We ran PBEsol ΔSCF on r²SCAN geometries on an Al atom (bonded to 1 F at 1.71 Å and 3 O at 1.75 to 1.79 Å; bonded to the added F; 3.5 Å into the amorphous Al2O3 from the electrode's outer plane) at interstitial F (2.0 Å into the amorphous Al2O3 from the electrode's outer plane) in a stack of metal-insulator-metal stack (amorphous Al2O3, TaN(001) electrodes, O excess of 4.8 atoms/nm²) (remark: atoms' shifts narrowly missed their lab check; one small model of the interface; the stack has a lower, rebuilt form; the shift's zero is unsure by a few tenths of an eV; the frozen core made Al's shifts 12% off in test molecules) and found that its Al 2p CLS vs. the mean BE 3–5.5 Å from the metal in defect-free a-Al2O3 is 0.57 eV, its initial-state contribution to the Al 2p core-level shift relative to the average line 3 to 5.5 Å from the metal in defect-free amorphous Al2O3 is 0.47 eV and its final-state contribution to the Al 2p core-level shift relative to the average line 3 to 5.5 Å from the metal in defect-free amorphous Al2O3 is 0.10 eV. We ran PBEsol ΔSCF on HSE06 geometries on an Al atom (bonded to 4 O at 1.69 to 1.97 Å; 2.8 Å from the defect's centre; 3.4 Å into the amorphous Al2O3 from the interface) at an O vacancy (charge +2; 0.8 Å into the amorphous Al2O3 from the interface) in a stack of Al2O3 on the cation-terminated In0.5Ga0.5As(001) surface (remark: atoms' shifts narrowly missed their lab check; one small model of the interface; the alloy is an ordered stand-in; atoms move off their sites; the frozen core made Al's shifts 12% off in test molecules) and found that its EB(Al 2p, with defect) − EB(Al 2p, same atom without defect) is 0.91 eV, its Al 2p initial-state shift referenced to the same atom without the defect is 0.69 eV and its Al 2p ΔBE, final-state part (with defect minus without, same atom) is 0.22 eV.